Calculated properties

intermetallic Sr2NiGa (space group R3m) / r2SCAN / compression modulus 24 GPa
chalcopyrite CaGeN2 / HSE06 / theoretical band gap 4.0 eV
Cs2TiW3O12 (space group R-3m) / r2SCAN / magnetic moment per atom 0.0 μB/atom
calcium copper oxide CaCuO2 (space group P4/mmm) / r2SCAN+U / ΔHf -2.1 eV per atom
ordered Mg0.4Zn0.6 (space group R-3m) / r2SCAN / ρ_calc 4.89 g/cc / energy relative to competing phases 12 meV per atom / E_coh per atom 1.70 eV per atom / electronic density of states at the Fermi level N(EF) 0.27 per eV per atom
BiSnO2Cl (space group Cmcm) / r2SCAN+rVV10 / average volume per atom 18 A^3/atom
grattarolaite (Fe3O3(PO4)) (space group R3m), (11-20) surface / r2SCAN+U / surface energy σ 1.1 J m-2
Hf4SiN3 (space group P63/mmc) / r2SCAN / ΔHf -1.5 eV per atom